- ZrMo2O8 (C2/c), -2.4% uniaxial strain along [010]: r2SCAN strain-induced change in total energy 1.522 meV/atom, uniaxial normal stress (compression negative) -1.563 GPa
- SiSn (P-6m2), -0.8% biaxial strain in the (0001) plane: SOGGA11 mean atomic volume 26.7 Å3/atom
- Zr3SeTe5 (#156), -0.8% biaxial strain in the (0001) plane: HSE12 computed bandgap energy 0.00 eV
- RbScGeCl6 (#149): GW (G₀W₀@PBE) computed min. direct gap 5.811 eV
- monocalcium gallate (#63): DSH computed bandgap energy 5.63 eV
- ZnTeO4 (P2/c), +2.4% biaxial strain in the (010) plane: PBEsol computed bandgap energy 0.62 eV
- BaMgAlSn2 (#119), +2.25% shear strain between [001] and [100]: HISS density of electronic states g(E) within roughly 0.2 eV on either side of the Fermi level 0.386 states/eV per atom, strain-induced change in total energy 1.001 meV/atom, shear stress component 0.455 GPa
- Zn2SSe (#115), at 3 GPa: HSE06 computed min. direct gap 2.863 eV
- IrInS (Pmn21): rVV10 computed min. direct gap 0.763 eV
- Ca2AuBi (#225): MS2 mean atomic volume 26.9 Å3/atom
- Ca2AgO6I (#146): PBEsol computed min. direct gap 1.425 eV
- KNiF2Cl2 (P4/mmm), on the lattice of KTiF2Cl2: PET-OMat-S (machine-learned potential) (remark: without LO-TO splitting) highest phonon wavenumber at q = 0 (without LO–TO splitting) 412 cm^-1
- VPdNi (#187): HSE06 density of electronic states g(E) within roughly 0.2 eV on either side of the Fermi level 0.561 states/eV per atom, mean Fermi speed 5.354 10⁵ m/s
- Mo2RhNi (#47): PBEsol mean atomic volume 13.5 Å3/atom
- BaPbS2 (Pm): r2SCAN+SOC computed bandgap energy 1.04 eV
- cadmium silicon diarsenide (#115): PBEsol single-crystal elastic constant C33 104.7 GPa, single-crystal elastic constant C44 35.54 GPa, Poisson's ratio (Voigt–Reuss–Hill average) 0.329, speed of sound (longitudinal, polycrystalline) 4.432 km/s, shear sound speed (polycrystalline) 2.237 km/s, Debye temperature derived from elastic moduli 259.3 K
- ScGaN2 (#1): DD-r2SCANH computed bandgap energy 4.27 eV
- AgPSe (#62): SOGGA mean atomic volume 21.6 Å3/atom
- platinum monosulfide (#84), +1.5% biaxial strain in the (001) plane, other dimensions held: HSE06 (remark: without LO-TO splitting) highest phonon wavenumber at q = 0 (without LO–TO splitting) 435 cm^-1
- Hg2Pb2AsP2Sb (#5): SCAN+rVV10 formation enthalpy 0.16 eV/atom
- ScZnCoGa (#216): r2SCAN density of electronic states g(E) within roughly 0.2 eV on either side of the Fermi level 0.710 states/eV per atom, mean Fermi speed 3.502 10⁵ m/s, orientationally averaged unscreened plasma frequency 4.218 eV, direction-averaged ρλ 10.83 10⁻¹⁶ Ω m²
- RbLiMgSe2 (#119): vdW-DF-cx computed min. direct gap 2.692 eV
- BiSO3F (#11): evGW@r2SCAN computed min. direct gap 6.020 eV
- CdGa2SnAs4 (I-42m): LAK (remark: doubtful: it includes the strain energy of another functional's geometry) formation enthalpy -0.31 eV/atom
- tetragonal platinum monoxide: PBEsol single-crystal elastic constant C44 37.88 GPa, Poisson's ratio (Voigt–Reuss–Hill average) 0.411, speed of sound (longitudinal, polycrystalline) 4.398 km/s, shear sound speed (polycrystalline) 1.706 km/s, Debye temperature derived from elastic moduli 247.0 K
- Na2ScSbTe4 (#10): LDA computed min. direct gap 1.049 eV
- Pb4Zn2S3Se3 (#156): r2SCAN mean atomic volume 30.5 Å3/atom
- Sc2Ir3Ga (#166): SCAN+rVV10 (remark: doubtful: it includes the strain energy of another functional's geometry) formation enthalpy -0.97 eV/atom
- TaWMo4 (#65), -1% biaxial strain in the (010) plane: PBEsol (remark: without LO-TO splitting) highest phonon wavenumber at q = 0 (without LO–TO splitting) 280 cm^-1
- RbCsTe (#129): HSE06 calculated density 3.702 g cm⁻³, average nearest-neighbor distance 3.637 angstrom, a-axis lattice constant 5.654 angstrom, length of lattice vector c 9.707 angstrom, Cs-site bond length averaged over the 4 nearest neighbours 3.761 angstrom
- TlNbO4 (#13): PBEsol static dielectric constant κ 26.7
- Sr2AlVO6 (Fm-3m): PBEsol (remark: doubtful) effective mass of electrons 1.18 mₑ